Calculated properties

A substitutional molybdenum impurity at the aluminum site in alpha-aluminium oxide (No. 167) (charge 0, spin 3/2, about C3 symmetry, nucleus: Mo with 6 O at 2.03 to 2.08 Å, part of the defect and with the most spin) was studied in DD-PBE0 on HSE06 geometries (remark: not checked against measurements), where its quadrupole coupling eQVzz/h of ⁹⁵Mo equals -0.66 MHz.
Substitutional molybdenum in diamond (carbon) (charge -1, spin 1/2, about D2d symmetry, nucleus: Mo with 12 C at 1.86 to 2.59 Å, part of the defect and with the most spin) was studied in r2SCAN on HSE06 geometries (remark: not checked against measurements), where its quadrupole coupling eQVzz/h of ⁹⁵Mo equals -4.59 MHz.
Interstitial fluorine paired with a substitutional molybdenum impurity at the indium site in bixbyite indium sesquioxide (No. 206) (charge +1, spin 1/2, on the In site with 6 O at a mean 2.19 Å, about C1 symmetry, nucleus: Mo with 6 O at 1.85 to 2.18 Å and 1 F at 2.07 Å, part of the defect and with the most spin) was studied in r2SCAN on HSE06 geometries (remark: not checked against measurements), where its quadrupole coupling eQVzz/h of ⁹⁵Mo equals -4.71 MHz.